Simulation summary

At the r2SCAN meta-GGA level, a Zn atom (bonded to 4 O; 3.83 Å from the defect) (the lower in coupling of 2 such) at an O vacancy holding two H (charge +2; as one H on metal and a hydroxyl; the missing O was bonded to 3 In and 1 Ga; nearest metals In at 2.1 Å, In at 2.2 Å, Ga at 2.3 Å, In at 2.4 Å and Ga at 3.4 Å) in amorphous-phase InGaZnO4 (remark: such values missed their lab check; a learned potential made the glass) shows a quadrupole coupling C_Q of ⁶⁷Zn of 22.5 MHz and a field-gradient asymmetry η of 0.55.